DFT results

Compound & System & Method & Remark & Tilt of the tails from the surface normal [degrees] \\
\hline
uncoated MgO(100) substrate & ordered monolayer of the sulfonic acid C10H5F17O3S (R-SO3H → RSO3* + H*, R = 1H,1H,2H,2H-perfluorodecyl, H* on a surface anion), 2.84 molecules per nm², 1 per cell & rev-vdW-DF2 & this kind of calculation missed its lab check; such tilts were far too large & 39 \\
clean Re(0001) & ordered monolayer of the amine C8H19N (R-NH2 → RNH2*, R = octyl), 3.81 molecules per nm², 1 per cell & rev-vdW-DF2 & this kind of calculation missed its lab check; such tilts were far too large & 49 \\
clean Rh(111) & ordered monolayer of the phosphonic acid C11H26NO3P (R-PO(OH)2 → RPO3H* + ½ H2, R = 11-aminoundecyl), 3.22 molecules per nm², 1 per cell & rev-vdW-DF2 & this kind of calculation missed its lab check; such tilts were far too large & 53 \\
clean Au(111) & ordered monolayer of the phosphonic acid C11H26NO3P (R-PO(OH)2 → RPO3H* + ½ H2, R = 11-aminoundecyl), 4.58 molecules per nm², 1 per cell & rev-vdW-DF2 & this kind of calculation missed its lab check; such tilts were far too large; without the herringbone reconstruction & 39 \\
bare tetragonal SrTiO3(001), SrO-ended & ordered monolayer of the carboxylic acid C5H10O2 (R-COOH → RCOO* + H*, R = butyl, H* on a surface anion), 3.3 molecules per nm², 1 per cell & rev-vdW-DF2 & this kind of calculation missed its lab check; such tilts were far too large & 64 \\
adsorbate-free monoclinic ZrO2(-111) surface & ordered monolayer of the phosphonic acid C7H9O3P (R-PO(OH)2 → RPO3H* + H*, R = benzyl, H* on a surface anion), 2.25 molecules per nm², 1 per cell & rev-vdW-DF2 & this kind of calculation missed its lab check; such tilts were far too large; protons moved, so the layer isn't quite the equation's product & 88 \\
adsorbate-free monoclinic HfO2(001) surface & ordered monolayer of the phosphonic acid C6H6F9O3P (R-PO(OH)2 → RPO3H* + H*, R = 1H,1H,2H,2H-perfluorohexyl, H* on a surface anion), 3.79 molecules per nm², 1 per cell & rev-vdW-DF2 & this kind of calculation missed its lab check; such tilts were far too large & 26 \\
uncoated RuAl(110) substrate & ordered monolayer of the thiol C12H26S (R-SH → RS* + ½ H2, R = dodecyl), 3.99 molecules per nm², 1 per cell & rev-vdW-DF2 & this kind of calculation missed its lab check; r2SCAN+rVV10's magnetism here may be an artefact; such tilts were far too large & 44 \\
bare α-Al2O3(1-102) & ordered monolayer of the alcohol C10H5F17O (R-OH → RO* + H*, R = 1H,1H,2H,2H-perfluorodecyl, H* on a surface anion), 2.05 molecules per nm², 1 per cell & rev-vdW-DF2 & this kind of calculation missed its lab check; such tilts were far too large & 60 \\
hexagonal 4H-SiC(0001) with one OH per top-layer Si & ordered monolayer of the aminosilane C12H29NSi (O-H* + R-SiMe2(NMe2) → O-SiMe2R* + HNMe2, R = octyl), 2.04 molecules per nm², 1 per cell & rev-vdW-DF2 & this kind of calculation missed its lab check; on the hexagonally stacked one of this polytype's two terraces; such tilts were far too large & 62 \\
clean Ni(111) & ordered monolayer of the phosphonic acid C8H19O3P (R-PO(OH)2 → RPO3* + H2, R = octyl), 4.81 molecules per nm², 1 per cell & rev-vdW-DF2 & this kind of calculation missed its lab check; such tilts were far too large & 37 \\
clean Pt(111) & ordered monolayer of the sulfonic acid C4H10O3S (R-SO3H → RSO3* + ½ H2, R = butyl), 5 molecules per nm², 1 per cell & rev-vdW-DF2 & this kind of calculation missed its lab check; such tilts were far too large; includes a rearrangement of the surface & 38 \\
bare β-Ga2O3(010) & ordered monolayer of the carboxylic acid C11H5F17O2 (R-COOH → RCOO* + H*, R = 1H,1H,2H,2H-perfluorodecyl, H* on a surface anion), 1.46 molecules per nm², 1 per cell & rev-vdW-DF2 & this kind of calculation missed its lab check; such tilts were far too large & 77 \\
clean Ir(111) & ordered monolayer of the thiol C11H25NS (R-SH → RS* + ½ H2, R = 11-aminoundecyl), 5.24 molecules per nm², 1 per cell & rev-vdW-DF2 & this kind of calculation missed its lab check; such tilts were far too large & 4 \\
clean Ag(111) & ordered monolayer of the phosphonic acid C11H25O3P (R-PO(OH)2 → RPO3H* + ½ H2, R = undecyl), 3.47 molecules per nm², 1 per cell & rev-vdW-DF2 & this kind of calculation missed its lab check; such tilts were far too large & 52 \\
bare wurtzite ZnO(10-10) & ordered monolayer of the thiol C11H25NS (R-SH → RS* + H*, R = 11-aminoundecyl, H* on a surface anion), 2.98 molecules per nm², 1 per cell & rev-vdW-DF2 & this kind of calculation missed its lab check; such tilts were far too large & 60 \\
clean Ru(10-10) & ordered monolayer of the phosphonic acid C8H19O3P (R-PO(OH)2 → RPO3H* + ½ H2, R = octyl), 4.36 molecules per nm², 1 per cell & rev-vdW-DF2 & this kind of calculation missed its lab check; such tilts were far too large & 38 \\